bare Ru(0001), surface Ru atom (bonded to 9 Ru, and to C and Al of the adsorbate; 0.1 Å above the adsorbate-free surface's top heavy atom; one of 2 alike) beside the adsorbed product of the step AlMe3 → AlMe2* + Me*, coverage 0.99 per nm²
functional: RPBE ΔSCF on r²SCAN+rVV10 geometries
remark: its lab check passed, but had no case like this; the product may have lower forms
core-level Ru 3d5/2 binding energy (from the Fermi level, calibrated to one measured line): 279.74 eV
core-level Ru 3d5/2 binding-energy shift (relative to the substrate's own line): -0.25 eV